Calculated properties

Calculations on a (11$\bar{2}$0)-oriented surface of RbHgBiBr$_{6}$ (P312) (film 14.6 angstroms in thickness) with DFT-PBEsol yield a valence band maximum below the vacuum level of 6.86 eV.
Calculations on the (001) surface of RbCuTe3 (C2/c) (7.7 Å film) with DFT-r2SCAN yield a valence band maximum below the vacuum level of 4.81 eV.
With DFT (LDA), we obtain for a (11$\bar{2}$0)-oriented surface of Ba$_{2}$H$_{3}$I (P$\bar{3}$m1) (film 4.4 angstroms in thickness) a valence band maximum below the vacuum level of 4.49 eV.
With DFT-r2SCAN, we obtain for the (110) surface of Rb4HfTe4 (I-42m) (5.2 Å film) a valence band maximum below the vacuum level of 4.04 eV.
Calculations on a (100)-oriented surface of MgSbSe$_{2}$I (C2/m) (film 19.8 angstroms in thickness) with DFT-HSE06 yield a valence band maximum below the vacuum level of 5.88 eV.
Calculations on a (010)-oriented surface of Rh2O3(II)-type Ga$_{2}$O$_{3}$ (film 7.5 angstroms in thickness) with TM yield a valence band maximum below the vacuum level of 6.59 eV.
With SCAN+rVV10, we obtain for a sheet of Bi2Sb4STe8 (Cm) (2 layers) a valence band maximum below the vacuum level of 5.02 eV.
With DFT-PBEsol, we obtain for the (010) surface of In2Ga3N3As2 (Cm) (7.2 Å film) a valence band maximum below the vacuum level of 5.15 eV.
With HSE12s, we obtain for the (110) surface of half-Heusler ZrIrAs (F-43m) (4.3 Å film) a valence band maximum below the vacuum level of 3.80 eV.
Calculations on a (11$\bar{2}$0)-oriented surface of RhAl$_{3}$S$_{6}$ (R$\bar{3}$) (film 6.0 angstroms in thickness) with DFT-HSE06 yield a valence band maximum below the vacuum level of 6.64 eV.
With PBEsol+SOC, we obtain for a vanadium-for-platinum substitution (next to 3 Se and 3 Te) in a sheet of Pt$_{3}$Se$_{4}$Te$_{2}$ (substituted fraction x = 1/9) (remark: doubtful) a valence band maximum below the vacuum level of 4.72 eV.
Calculations on the (010) surface of Hg3S2Se (Cc) (12.7 Å film) with DFT-r2SCAN yield a valence band maximum below the vacuum level of 5.64 eV.
Calculations on a (101)-oriented surface of Sr$_{3}$Ga$_{2}$O$_{6}$ (I4/mmm) (film 11.3 angstroms in thickness) with vdW-DF2 yield a valence band maximum below the vacuum level of 4.93 eV.
Calculations on a (100)-oriented surface of CaAuBiSe$_{3}$ (P2$_{1}$/m) (film 15.1 angstroms in thickness) with DFT (LDA) yield a valence band maximum below the vacuum level of 4.96 eV.
With r2SCAN+D3(BJ)-ATM, we obtain for a (110)-oriented surface of Cu$_{2}$SnSSe$_{2}$ (Cmc2$_{1}$) (film 5.9 angstroms in thickness) a valence band maximum below the vacuum level of 5.21 eV.
With DFT-HSE06, we obtain for the (11-20) surface of FrLuSe2 (R-3m) (8.2 Å film) a valence band maximum below the vacuum level of 4.63 eV.